Calculated properties

4H-SiC in No. 186, germanium-on-silicon substitution paired with a vacancy on the carbon sublattice (Ge$_{\mathrm{Si}}$–V$_{\mathrm{C}}$), 4H polytype, charge +1, spin 1/2, on the hexagonal site of Si and the quasi-cubic site of C, about Cs symmetry, nucleus: C with 4 Si at 1.85 to 1.91 Å, 3.74 Å from the atom with the most spin, mean of 2 alike by HSE => A$_{iso}$(¹³C) 17.4 MHz, b(¹³C) (where A∥ = a + 2b) 2.53 MHz, spin-up minus spin-down electron count in the atom's Voronoi cell 0.027 electrons, l = 0 projected spin population in the atom's PAW sphere 0.003 electrons, p-orbital spin population in the atom's PAW sphere 0.012 electrons
one V atom on a substrate-free 1T-HfS$_{2}$ single layer with an isolated S vacancy in the upper atomic plane of S, deposited from above, final relaxed position, 47 atoms in the periodic sheet by r2SCAN+rVV10 (remark: the spin state depends on the k-mesh) => HOMO energy referenced to vacuum at the atom-bearing face -4.76 eV, LUMO energy referenced to vacuum at the atom-bearing face -4.61 eV
Si in No. 227, ordered alloy with Sn substituting for 1 of 8 Si atoms, neutral Si$_{7}$Sn supercell, space group P$\bar{4}$3m, uniaxial tension along [111], all other stress components relaxed by GGA-PBEsol (remark: not checked against measurements; earlier instabilities weren't tested) => ideal tensile strength (ITS, first local maximum in true stress) 17.4 GPa, engineering strain at the peak of the tensile stress–strain curve 17.5 %, change in ideal tensile strength relative to the pure host -14.2 %
amorphous Ga-Zn-O with Ga:Zn = 1:5, O atom (bonded to 4 Zn at 1.93 to 2.08 Å), undefected host, quenched structure no. 2 by LAK on r2SCAN geometries (remark: such values missed their lab check; a learned potential made the glass) => ¹⁷O QCC (C_Q) -1.91 MHz
diffusion of the Al vacancy along the coincidence interface of RuAl(110) with Ta-terminated WC-type TaN(0001), matched at 6:10 surface cells, rotated by 24.7°, TaN strained by 1.6% and -0.5% by GGA-PBEsol (remark: the same calculation in r2SCAN missed its lab check; an idealized interface; not relaxed in its magnetic state) => minimum migration barrier over directions, relative to the bulk value 0.17 eV, migration barrier in the easiest direction minus the bulk's, plus the segregation energy -0.98 eV
amorphous SiBCN with 8% H (modelled as Si28B24N54C8H10), reaction Si-C + H2O → Si-OH + H-C of one molecule with one Si-C bond, at one 1.82 Å bond picked for a low transition state, with the attacked Si bonded to 3 N and 1 C, and the leaving C to 1 B and 2 Si at angles of 106° and 133° to the bond, in the product by r2SCAN+rVV10 (remark: the glass is a bond-switching model; other bonds change too; the attacked bond doesn't fully break) => partial charge of the attacked silicon from Bader analysis 3.08 e, Bader charge of the leaving carbon -2.06 e, atoms-in-molecules (AIM) net charge of the molecule's oxygen -1.40 e, net Bader charge on the transferring H 0.07 e
beta-Si3N4 in P63/m, C on Si's site, charge -1, spin 1/2, about C1 symmetry, nucleus: Si with 4 N at 1.72 to 1.77 Å, 3.0 Å from the atom with the most spin by r2SCAN on HSE06 geometries (remark: this charge is never the stable one; the isotropic part lacks core polarization) => A$_{iso}$(²⁹Si) -80.0 MHz, axial component b of the ²⁹Si hyperfine tensor (A∥ = a + 2b) -4.16 MHz
gas-phase dissociative ionization e⁻ + AlCpCl → AlCp + Cl⁺ + 2 e⁻ by PBE0-D3(BJ)//ωB97X-D3(BJ) (remark: not checked against measurements) => thermochemical onset at 0 K 15.85 eV
binding of HCO$_{3}$⁻ to [Hf(OH)$_{4}$(H$_{2}$O)$_{2}$] in water with uptake of one H⁺ to form [Hf(CO$_{3}$)(OH)$_{2}$(H$_{2}$O)$_{3}$] and H$_{2}$O, ligand, in any protonation state: carbonate by DLPNO-CCSD(T)/CBS//B3LYP-D4 plus ωB97M-V/SMD solvation with no outer waters and a literature proton hydration energy (remark: not checked against measurements, and ωB97M-V/SMD's mean absolute error on binding constants is 8.1 log units) => base-10 logarithm of the equilibrium constant at 25 °C 12.5
anatase TiO$_{2}$ supercell of 16 formula units with 1 Ti replaced by Y and 1 H added interstitially, minimum-energy configuration among those sampled, fully optimized, Pm symmetry, axes as in undistorted anatase, ordered a ≤ b by r2SCAN+rVV10 (remark: not checked against measurements; includes local shifts around the defects) => average Ti polar off-centering along a 0.000 angstrom, average polar shift of Ti in the b direction 0.006 angstrom, mean Ti polar displacement along the c axis 0.005 angstrom, ionic polarization calculated from formal charges 0.2 μC/cm²
HfNi4P2 in P42/mnm, r2SCAN structure by GGA-PBEsol => ρλ along the a axis at constant λ 12.4 ×10⁻¹⁶ Ω m², c-axis ρ₀λ figure of merit in the constant-mean-free-path approximation 11.1 ×10⁻¹⁶ Ω m², ratio λ/⟨σ⟩ of mean free path to direction-averaged conductivity (constant λ) 12.0 ×10⁻¹⁶ Ω m²
single layer of MoS$_{2}$ in which 5.7 S per nm² have been exchanged for O, A = 1.40 nm² per surface cell by RPBE//r2SCAN+rVV10 => vacuum level shift relative to the unmodified surface, referenced to the electrostatic potential deep in the slab 0.61 eV